compound, symmetry, case, theory, remark, ordinary Hall coefficient for B ∥ a and ω_cτ ≪ 1 at 295 K (R_H < 0 for electrons) [×10⁻¹⁰ m³/C], weak-field ordinary Hall coefficient at 295 K with the magnetic field along the b axis [×10⁻¹⁰ m³/C], initial slope dρ_H/dB of the ordinary Hall resistivity at 295 K for B ∥ c (negative if electron-like) [×10⁻¹⁰ m³/C], "ordinary R_H at 295 K (low-field limit, directional average, negative if electron-like) [×10⁻¹⁰ m³/C]"
RhGe, Pnma, "r2SCAN structure, axes b < a < c", PBEsol + Boltzmann transport with a constant mean free path, the same calculation in r2SCAN missed its lab check; a component's sign depends on the scattering that is assumed; so anisotropic that a polycrystal's value can lie far from the mean, 4.46, -1.95, 4.85, 2.45
gold thallium antimonide (AuTlSb), "Pna2₁, orthorhombic", "DFT-r2SCAN optimised structure, c_0 < a_0 < b_0", r²SCAN with spin–orbit coupling + Boltzmann transport with a constant mean free path, "the same calculation in r2SCAN missed its lab check; without dispersion, so weakly bound layers or chains may lie too far apart; so anisotropic that a polycrystal's value can lie far from the mean", 28.4, 12.2, 19.8, 20.2